DFT results

1. a-SiO2 with 4.1 OH/nm², reaction O-H* + O-SiH2(NEt2)* → (O)2SiH2* + HNEt2 (later ligand exchange; following O-H* + SiH2(NEt2)2 → O-SiH2(NEt2)* + HNEt2; the grafted Si is bonded to one O of the surface), cell cross-section 1.45 nm² parallel to the surface: r2SCAN+rVV10 (remark: one patch of a glass that a learned potential made) zero-point energy correction to the activation energy 0.02 eV
2. low-density a-InGaZnO4 model with ρ = 5.53 g·cm⁻³, O atom (bonded to 2 In, 1 Ga and 1 Zn; 3.22 Å from the defect) at an O vacancy (charge 0; the missing O was bonded to 1 In, 1 Ga and 1 Zn; nearest metals Zn at 2.2 Å, In at 2.2 Å, Ga at 2.6 Å, Zn at 3.2 Å and Zn at 3.3 Å): r²SCAN (remark: not checked against measurements; a learned potential made the glass; it may ionize in a larger cell; with the core hole its sign may differ) initial-state O 1s core-level shift (CLS) from the mean O binding energy in the defect-free film 0.08 eV, ΔE_B(O 1s, initial state) with respect to the same site in the defect-free cell -0.19 eV